Calculated properties

At the r2SCAN+rVV10 level, the (221̄) surface of Ca₂O₈V₃ [C2/m] shows a γ_surf of 1.01 J/m².

According to r2SCAN+rVV10, the (100) surface of SbTe2F6 [P-1] has a γ_surf of 0.18 J/m².

At the r2SCAN+rVV10 level, the (103) surface of stannite Cu2ZnSiTe4 [I-42m] shows a γ_surf of 0.58 J/m².

According to r2SCAN+rVV10, the (011̄2) surface of InSbSn [P3m1] has a γ_surf of 0.57 J/m².

At the r2SCAN level, the (202̄5) surface of Al₆MnTa₆ [R3̄m] shows a γ_surf of 2.19 J/m².

At the r2SCAN+rVV10 level, the (100) surface of SnGe7 [P-43m] shows a γ_surf of 1.14 J/m².

According to r2SCAN, the (010) surface of ordered Cd₀.₂₅Zn₀.₇₅O [Pmn2₁] has a γ_surf of 0.99 J/m².

According to r2SCAN, the (101) surface of Ag₂AlBO₄ [I4̄] has a γ_surf of 0.63 J/m².

At the r2SCAN level, the (111̄) surface of IrO₄Sn [P2₁/c] shows a γ_surf of 1.47 J/m².

At the r2SCAN level, the (10-1) surface of Sr3B2S6 [C2/c] shows a γ_surf of 0.38 J/m².

According to r2SCAN, the (100) surface of Pd₃Sb [Pmma] has a γ_surf of 1.03 J/m².

According to r2SCAN, the (331) surface of Au₇Sb [Fm3̄m] has a γ_surf of 0.58 J/m².

According to r2SCAN, the (101) surface of AgN₂V [I4̄2d] (remark: may be polar) has a γ_surf of 1.57 J/m².

At the r2SCAN level, the (112̄3) surface of Co₃GaZr₂ [P6₃/mmc] shows a γ_surf of 2.14 J/m².

According to r2SCAN, the (010) surface of Al₂CaO₁₆Si₆ [P1] has a γ_surf of 0.96 J/m².

According to r2SCAN, the (11-26) surface of TaNb2Be9 [R-3m] has a γ_surf of 2.88 J/m².

At the r2SCAN+rVV10 level, the (133̄) surface of HgMg₂Te₃ [Cc] shows a γ_surf of 0.40 J/m².

According to r2SCAN, the (101̄0) surface of Cu₁₈P₁₈ScSr₁₇ [P3̄m1] has a γ_surf of 0.84 J/m².

According to r2SCAN+rVV10, the (110) surface of AgGaGeSe₄ [I4̄] has a γ_surf of 0.75 J/m².

At the PBEsol level, the (112̄2) surface of AlIr₃Pr₂ [P6₃/mmc] shows a γ_surf of 1.73 J/m².

According to r2SCAN, the (10-14) surface of NaGeSb [P63mc] (remark: may be polar) has a γ_surf of 0.54 J/m².

At the r2SCAN level, the (032) surface of ordered BeGe₀.₅Si₀.₅N₂ [Pc] (remark: may be polar) shows a γ_surf of 2.43 J/m².

At the r2SCAN level, the (112̄1) surface of CuGa₃Ta₂ [P6₃/mmc] shows a γ_surf of 1.85 J/m².

According to r2SCAN, the (001) surface of magnesium pyrosulfate [P2₁2₁2₁] has a γ_surf of 0.30 J/m².